Computed values

formula, space group, case, method, remark, result
ordered Hf0.5Zr0.5O2, "P-1, no. 2", "As-on-O substitution, ordered alloy, host site 2i (neighbors: 1 × Hf, 2 × Zr, 1 × O, ⟨d⟩ = 2.20 Å), μi = μi(pure element)", r²SCAN with HSE06 band edges, not checked against measurements, equilibrium charge state for a mid-gap Fermi level 2 e
Ni-adatom defect on free-standing monolayer GeSe in the puckered phase, -, -, rev-vdW-DF2, -, thermodynamically stable charge state with the Fermi level at mid-gap 0.00 e
In adatom on a freestanding 1T-phase PtS2 monolayer, -, -, dielectric-dependent range-separated hybrid r²SCAN, a charge is only barely stable, thermodynamically stable charge state with the Fermi level at mid-gap 1 e; most positive thermodynamically stable charge 1 e; most negative thermodynamically stable charge -1 e
gamma-InSe, -, "C interstitial, each chemical potential set to the energy per atom of the pure element", r²SCAN+rVV10 with HSE06 band edges, a lower state may be missing; not checked against measurements, equilibrium charge state for a mid-gap Fermi level -1 e